First-principles data

Si at the Σ3 (111)[1-10] symmetric tilt grain boundary (coherent twin) in fcc Cu, substituting for Cu, 3.01 solute atoms per nm² | PBEsol + Landauer transport (remark: the same calculation in r2SCAN missed its lab check on pure metals' clean boundaries; the solute hardly binds there; the solute's site lies off the boundary plane; may not be converged) | impurity-induced excess boundary resistance (resistance × area) 0.0978 fΩ m² | Sharvin-corrected specific resistance 0.124 fΩ m² | mean reflection coefficient for electrons 12.2 % | ballistic Landauer conductance per unit area 0.9786 ×10¹⁵ S/m²
Si(100)-2×1 with the dangling bond of every dimer atom saturated by one Cl, etch step (*Si)2(*SiCl)CCl + HCl(g) → (*Si)(*SiCl)CHCl + *SiCl (HCl breaking the C-Si back bond; C in place of the reacting Si atom), simulation cell of 1.18 nm² | r2SCAN+rVV10 (remark: this method missed its lab check on barriers; a higher saddle may lie on the way) | Ea (from the adsorbed state) 1.92 eV | TS energy relative to isolated reactants 1.75 eV | reverse activation energy 1.99 eV | ΔE‡_overall (maximum of Ej − Ei with state j after state i) 1.92 eV
substitutional F at the O site in low-density amorphous InGaZnO4 (ρ = 4.75 g/cm³), 4-site mean, cations around the defect anion: 1 In and 1 Ga, EC − EF = 0, ref. ½F2 and ½O2 | HSE06 (remark: a learned potential made the glass; not checked against measurements) | formation energy of the defect in the +1 charge state -0.39 eV
the gas-phase dissociation In(acac)⁻ → In⁻ + acac, acac: acetylacetonato | ωB97M-V//ωB97X-D3(BJ) (remark: not checked against measurements; an atom's spin-orbit lowering may be too small; the ion is at best metastable) | dissociation energy at 0 K 3.60 eV
reaction MoCp(CO)* → Mo(CO)* + (Cp)* on Mo(321) | RPBE//rev-vdW-DF2 (remark: this method puts whole depositions too far uphill) | energy change of the surface reaction, each species adsorbed on its own 0.19 eV
a-InGaZnO (In:Ga:Zn = 3:1:2), O atom (bonded to 2 In and 2 Ga at 1.91 to 2.28 Å), defect-free, melt-quenched sample 2 | LAK on r2SCAN geometries (remark: such values missed their lab check; a learned potential made the glass) | C_Q (e²qQ/h) of ¹⁷O -2.55 MHz
Ru(0001), with a quarter layer of O in hcp hollows (2×2), Xe atom (bonded to Ru of the surface) of reacted XeF2 (split into Xe (on Ru) and 2 × F (on Ru)), coverage 0.99 per nm² | r2SCAN on r2SCAN+rVV10 geometries (remark: other products may be lower) | net Bader charge of the xenon atom in the ground state 0.10 e | Bader charge of Xe with the core hole (hole charge included) 0.83 e | extra electrons in the adsorbate's Bader volumes with the core hole relative to the ground state (overestimate of charge transfer) 0.33
beta-Ga2O3 (C2/m), Zn on Ga's site, charge 0, spin 1/2, on the Ga site with 4 O at a mean 1.84 Å, about Cs symmetry, nucleus: O with 3 Ga at 1.84 to 1.92 Å, 2.78 Å from the atom with the most spin, mean of 2 alike | HSE06 | ¹⁷O principal hyperfine coupling constant (smallest in magnitude) 1.25 MHz | principal component of A(¹⁷O) with the second-largest magnitude 1.32 MHz | ¹⁷O principal hyperfine coupling constant (largest in magnitude) -10.6 MHz | core correction A1c to the ¹⁷O Fermi-contact hyperfine coupling 3.00 MHz
interstitial H in amorphous In-Ga-Zn oxide (In:Ga:Zn = 2:1:2), 161-atom sample no. 7 | HSE06 (relaxed in HSE06) + transition-state theory with r2SCAN prefactors (remark: a learned potential made the glass; the activation energy is too high, to judge by measurements) | log10 of the defect diffusion coefficient in cm²/s for charge state +1 at 100 °C -19.4 | log10 of the defect diffusion coefficient in cm²/s for charge state +1 at 200 °C -15.5 | log10 of the defect diffusion coefficient in cm²/s for charge state +1 at 300 °C -12.9 | log10 of the defect diffusion coefficient in cm²/s for charge state +1 at 400 °C -11.2
Co at the Σ7 (321)[-111] symmetric tilt grain boundary in bcc W, substituting for W 0.7 Å from the boundary plane, one solute atom per 0.94 nm² | r²SCAN (remark: this method missed its lab check) | E_seg relative to a substitutional site in bulk W (negative if bound) -0.33 eV
cubic yttrium oxide (Ia-3), Ce_Y center, Wyckoff 8a site, 6-fold coordinated by O, mean neighbour distance 2.28 Å | r2SCAN with HSE06 band edges (remark: less sure for a partly filled d or f shell; the host's gap may be too narrow; not checked against measurements) | (+/0) CTL above the VBM 3.43 eV | (+/0) CTL below the CBM 2.22 eV
TiO2 (rutile phase, 8-f.u. supercell, 2 Ti replaced with Te), stress-free monoclinic Cm structure, one SQS configuration | PBEsol (remark: not checked against measurements) | minimum Γ-point optical phonon wavenumber (24-atom cell, without LO/TO splitting) 45 cm-1 | maximum zone-center optical frequency ω_max for the 24-atom cell excluding LO-TO splitting 769 cm-1